Computed values

HSE06 run on CaO in F-43m, No. 216 (remark: doubtful: it includes the strain energy of another functional's geometry) finished: relative energy (rocksalt phase = 0) = 213.7 meV/atom